## AsBa$_2$I (R$\bar{3}$m, rhombohedral)
strained cells' levels (r2SCAN, without spin-orbit coupling) results
electrons' deformation potential: 3.4 eV

## ZB InP, temperature: 300, bands: hse06, carriers: electrons, doping: 19
strained cells' levels (r2SCAN, without spin-orbit coupling) results
electrons' deformation potential: 6.4 eV

## Mg$_2$O$_4$Sn (P4$_1$22, tetragonal), temperature: 300, bands: hse06, carriers: electrons, doping: 19
strained cells' levels (r2SCAN, without spin-orbit coupling) results
electrons' deformation potential: 4.3 eV

## CaO$_3$Sn (R$\bar{3}$, rhombohedral), temperature: 300, carriers: electrons, doping: 19
DFT-r2SCAN results
electrons' deformation potential: 5.0 eV
electronic permittivity, as AMSET was given it: 3.6
static permittivity, as AMSET was given it: 10.1
polar phonon's effective energy: 67 meV
longitudinal modulus, as AMSET was given it: 222 GPa

## Au$_3$TaTe$_4$ (P$\bar{4}$3m, cubic), temperature: 300, bands: hse06, carriers: electrons, doping: 19
strained cells' levels (r2SCAN, without spin-orbit coupling) results
electrons' deformation potential: 2.1 eV

## AlHSiSr (P3m1, trigonal)
strained cells' levels (r2SCAN, without spin-orbit coupling) results
electrons' deformation potential: 2.1 eV

## sulvanite-type Cu$_3$Se$_4$Ta (P$\bar{4}$3m, cubic), temperature: 300, bands: hse06, carriers: electrons, doping: 19
strained cells' levels (r2SCAN, without spin-orbit coupling) results
electrons' deformation potential: 2.5 eV

## Be$_2$GeO$_4$ (I$\bar{4}$2d, tetragonal), temperature: 900, bands: hse06, carriers: electrons, doping: 19
strained cells' levels (r2SCAN, without spin-orbit coupling) results
electrons' deformation potential: 5.2 eV